DFT results

| Compound | Case | Method | Remark | Result |
|---|---|---|---|---|
| InGaZnO4 in the amorphous phase | Ga atom (bonded to 4 O; 3.20 Å from the defect) at an O vacancy holding one H (charge -1; as H on metal; the missing O was bonded to 2 In and 1 Ga; nearest metals In at 1.9 Å, In at 2.5 Å, Ga at 3.1 Å, Ga at 3.7 Å and Ga at 3.8 Å) | LAK on r²SCAN geometries | such values missed their lab check; a learned potential made the glass; it may ionize in a larger cell; metals trap two of the electrons, and in HSE06 such forms are almost never as stable as charge +1 | quadrupole coupling C_Q of ⁷¹Ga -12.6 MHz |
| clean Cu(111) surface | reaction [C6H6N]* + SiH2I2 → I* + [C6H6N]SiH2I at a full inhibitor layer of aniline (bound by aniline → C6H6N* + ½ H2; 5.4 per nm²), less one molecule per cell,, 10 Pa gas pressure, 1.48 nm² cell | transition-state theory on optB88-vdW//r²SCAN+rVV10 | not checked against measurements; from a constrained structure, not a true saddle; the top may be a constrained point on the way into the layer; with estimated vibrations | Arrhenius activation energy of the reaction from the adsorbed state (400 °C) 1.22 eV; log10 of the rate constant of the reaction from the adsorbed state in s⁻¹ (400 °C) 5.0; log10 of the reverse rate constant in s⁻¹ (400 °C) -8.8; log10 of the reaction probability per collision (400 °C) -9.0 |
| YAG (YAG) | carbon interstitial defect | r²SCAN with HSE06 band edges | a lower state may be missing; an unsure finite-size correction; the host's gap may be too narrow | transition level above valence band (+4/+2) 2.66 eV; transition level below conduction band (+4/+2) 3.59 eV |
| reaction SiHClBr(g) + e⁻ → SiHBr⁻(g) + Cl(g) | - | ωB97M-V//ωB97X-D3(BJ) | not checked against measurements | thermochemical threshold energy at 0 K 2.04 eV |